Simulation summary

crystal & space group & system & theory & result \\
\hline
PbSWO6 & P3 & - & DFT (PBEsol) & volume 15 Å³ per atom \\
hexagonal LuAuGe & P63mc & under uniaxial strain of -2% in the [1-100] direction & PET-OMAD-S (machine-learned potential) & energy relative to the unstrained cell 2.660 meV/atom; uniaxial stress, positive in tension -2.233 GPa \\